Calculated properties

PbTi2O6 [Pbcn], (311) surface, against: TiO2 / band alignment (HSE06, as a correction to r2SCAN+rVV10) / lowest energy barrier for charge injection from rutile-phase TiO2 with the HSE06 hybrid functional -0.26 eV
Zn3TeSe2 [#9], (010) face / band alignment (HSE06, as a correction to r2SCAN+rVV10) / lowest energy barrier for charge injection from rutile-phase TiO2 with the HSE06 hybrid functional -2.35 eV / hole barrier height from rutile TiO2 (HSE06) -2.35 eV / CBO with respect to rutile TiO2 (HSE06, lowest-energy surface) 1.31 eV
chalcopyrite ZnSiAs2 [I-42d], (110) surface / band alignment (HSE06, as a correction to r2SCAN+rVV10) / lowest energy barrier for charge injection from rutile-phase TiO2 with the HSE06 hybrid functional -2.95 eV / hole barrier height from rutile TiO2 (HSE06) -2.95 eV / CBO with respect to rutile TiO2 (HSE06, lowest-energy surface) 1.26 eV
Bi2Te2S [#166], (0001) face / band alignment (HSE06, as a correction to r2SCAN+rVV10) / lowest energy barrier for charge injection from rutile-phase TiO2 with the HSE06 hybrid functional -3.45 eV / hole barrier height from rutile TiO2 (HSE06) -3.45 eV / CBO with respect to rutile TiO2 (HSE06, lowest-energy surface) 0.50 eV
zircon-type neodymium orthovanadate, (100) face / band alignment (HSE06, as a correction to r2SCAN+rVV10) (remark: 4f levels left out) / lowest energy barrier for charge injection from rutile-phase TiO2 with the HSE06 hybrid functional 0.20 eV / hole barrier height from rutile TiO2 (HSE06) 0.20 eV / CBO with respect to rutile TiO2 (HSE06, lowest-energy surface) 0.94 eV
SnPb4TeS4 [#160], (0001) face / band alignment (HSE06, as a correction to r2SCAN+rVV10) (remark: about 0.3 eV less on a face of like energy) / lowest energy barrier for charge injection from rutile-phase TiO2 with the HSE06 hybrid functional -3.95 eV / hole barrier height from rutile TiO2 (HSE06) -3.95 eV